Simulation summary

We ran PET-OMAD-S (machine-learned potential) on GaLiNaSbS4 (space group P2/m, No. 10) and found that its lowest zone-center optical phonon frequency (negative if imaginary) is 73.62 cm⁻¹.

When Te2AsPCl2 (space group Cm) is calculated with PET-MAD-S 1.6+D3(BJ) (machine-learned potential), the lowest zone-center optical phonon frequency (negative if imaginary) is 27.21 cm⁻¹.

We ran rVV10 on SnV2TiS8 (space group P2/m, No. 10) and found that its lowest zone-center optical phonon frequency (negative if imaginary) is -111.8 cm⁻¹.

We ran GGA-PBEsol on CdAu2GeS4 (space group I-42m, No. 121) and found that its lowest zone-center optical phonon frequency (negative if imaginary) is -30.59 cm⁻¹.